compound  symmetry  case  functional  phonon-limited TCR at 300 K (r2SCAN, including any SOC correction) [% per K]
GaIn2Au3  No. 63  -  Ziman's formula (on r2SCAN's electron-phonon coupling, with PBEsol's spin-orbit correction)  0.340
Hf2NbHgB4  P-6m2  spin-orbit: if heavy  Ziman's formula (on r2SCAN's electron-phonon coupling, with PBEsol's spin-orbit correction)  0.406
Cu7Pt  No. 225  spin-orbit: if heavy  Ziman's formula (on r2SCAN's electron-phonon coupling, with PBEsol's spin-orbit correction)  0.362
HfZrAl6  I4mm  spin-orbit: if heavy  Ziman's formula (on r2SCAN's electron-phonon coupling, with PBEsol's spin-orbit correction)  0.397
ZrCaSb  No. 129  spin-orbit: if heavy  Ziman's formula (on r2SCAN's electron-phonon coupling, with PBEsol's spin-orbit correction)  0.360
InTe  Fm-3m  spin-orbit: if heavy  Ziman's formula (on r2SCAN's electron-phonon coupling, with PBEsol's spin-orbit correction)  0.340
TiHfB4  No. 191  spin-orbit: if heavy  Ziman's formula (on r2SCAN's electron-phonon coupling, with PBEsol's spin-orbit correction)  0.527
In3BiTe2  No. 139  -  Ziman's formula (on r2SCAN's electron-phonon coupling, with PBEsol's spin-orbit correction)  0.340
Cu4TeS3  No. 121  spin-orbit: if heavy  Ziman's formula (on r2SCAN's electron-phonon coupling, with PBEsol's spin-orbit correction)  0.359
BiThTe  P4/nmm  spin-orbit: if heavy  Ziman's formula (on r2SCAN's electron-phonon coupling, with PBEsol's spin-orbit correction)  0.341
Th2YAs2Se  No. 71  spin-orbit: if heavy  Ziman's formula (on r2SCAN's electron-phonon coupling, with PBEsol's spin-orbit correction)  0.349
Ta2Mo4C3N3  Imm2  spin-orbit: if heavy  Ziman's formula (on r2SCAN's electron-phonon coupling, with PBEsol's spin-orbit correction)  0.473